Te incorporated on the Bi sublattice (Te_Bi) in Ga2SbBi [No. 160] (14.3% Te doping) was studied in r2SCAN, where its electronic density of states near the Fermi level (within about 0.4 eV) equals 0.126 states/eV per atom.

WMoCuAl5 [No. 123] was studied in PBEsol, where its electronic density of states near the Fermi level (within about 0.4 eV) equals 0.163 states/eV per atom.

Cd incorporated on the Cu sublattice (Cd_Cu) (next to 3 Al, 6 Cu and 3 Pt) in PtCu4Al2 [No. 160] (25% Cd doping) was studied in PBE, where its electronic density of states near the Fermi level (within about 0.4 eV) equals 0.360 states/eV per atom.

Si substituting for Ge in CeCu2Ge2 [I4/mmm] (1 in 10) was studied in PBE (remark: doubtful), where its electronic density of states near the Fermi level (within about 0.4 eV) equals 1.165 states/eV per atom and its near-E_F spin polarization equals 56.32 %.

Ti3CN2 [P-3m1] was studied in PBEsol, where its electronic density of states near the Fermi level (within about 0.4 eV) equals 0.369 states/eV per atom.

Sb substituting for Mo in NbMoCN [P3m1] (11.1% Sb) was studied in r2SCAN, where its electronic density of states near the Fermi level (within about 0.4 eV) equals 0.377 states/eV per atom.

Within WC, Lu2SeS [P4/mmm] is found to have an electronic density of states near the Fermi level (within about 0.4 eV) of 0.429 states/eV per atom.

Within PBEsol, a two-dimensional (2D) nanosheet of Ti2SnS3Se3 is found to have an electronic density of states near the Fermi level (within about 0.4 eV) of 0.297 states/eV per atom.

Mn substituting for Ag in Ag [Fm-3m] (1 in 27) was studied in PBE (remark: doubtful: the k-mesh, or the interpolation on it, may be too coarse), where its electronic density of states near the Fermi level (within about 0.4 eV) equals 0.290 states/eV per atom and its near-E_F spin polarization equals -6.04 %.

Al incorporated on the Hg sublattice (Al_Hg) in LiAc4HgGe2 [No. 166] (substituted fraction x = 1/4) was studied in r2SCAN (remark: doubtful: the cells may differ in a second way, such as a distortion that only some of them made, so their differences needn't come from the stated change), where its electronic density of states near the Fermi level (within about 0.4 eV) equals 0.640 states/eV per atom.

Within LDA, Ga incorporated on the Pt sublattice (Ga_Pt) (site 5 of 5) in Pt10In2AsP [No. 47] (10% Ga doping) is found to have an electronic density of states near the Fermi level (within about 0.4 eV) of 0.333 states/eV per atom.

Within r2SCAN, In incorporated on the Ge sublattice (In_Ge) (7-fold site) in NaGe5 [No. 113] (5% In doping) (remark: doubtful) is found to have an electronic density of states near the Fermi level (within about 0.4 eV) of 0.183 states/eV per atom.

C incorporated on the N sublattice (C_N) (next to 6 Zr) in HfZr2N3 [No. 164] (16.7% C doping) was studied in r2SCAN, where its electronic density of states near the Fermi level (within about 0.4 eV) equals 0.279 states/eV per atom.

Within PBE+D3, Au3Ag3Sn2 [Amm2] is found to have an electronic density of states near the Fermi level (within about 0.4 eV) of 0.309 states/eV per atom.

Within PBEsol, a neutral Cd-on-Zn antisite in Cd3Zn2O5 [R-3m] (30-atom cell) is found to have an electronic density of states near the Fermi level (within about 0.4 eV) of 0.030 states/eV per atom.

Within PW91, Pt incorporated on the Ru sublattice (Pt_Ru) in RuCoAl2 [No. 139] (12.5% Pt doping) (remark: doubtful) is found to have an electronic density of states near the Fermi level (within about 0.4 eV) of 0.400 states/eV per atom.

Ge4Si3C [No. 6] was studied in r2SCAN, where its electronic density of states near the Fermi level (within about 0.4 eV) equals 0.115 states/eV per atom.

K2RuMoO6 [No. 123] was studied in r2SCAN (remark: doubtful), where its electronic density of states near the Fermi level (within about 0.4 eV) equals 0.296 states/eV per atom.

CrSi2-type TaGe2 was studied in r2SCAN+rVV10, where its electronic density of states near the Fermi level (within about 0.4 eV) equals 0.305 states/eV per atom.

Within PBE, Ga incorporated on the Al sublattice (Ga_Al) in Zr4CdAlC2 [No. 187] (biaxial ε_∥ = -0.75% on (0001), doping level 1/4) is found to have an electronic density of states near the Fermi level (within about 0.4 eV) of 0.544 states/eV per atom.

Within revPBE+D3(BJ), CdZn5 [No. 187] is found to have an electronic density of states near the Fermi level (within about 0.4 eV) of 0.268 states/eV per atom.

Within LDA, Cl substituting for Se (site 1 of 4) in MoSeTe [Pm] (1 in 8) is found to have an electronic density of states near the Fermi level (within about 0.4 eV) of 0.335 states/eV per atom.

Within r2SCAN, Pt substituting for Ni in NbNiSi [F-43m] (1 in 8) is found to have an electronic density of states near the Fermi level (within about 0.4 eV) of 0.629 states/eV per atom.

A neutral Al vacancy (site 6 of 6) in Al3N2P [P3m1] (36-atom cell) was studied in LDA, where its electronic density of states near the Fermi level (within about 0.4 eV) equals 0.092 states/eV per atom.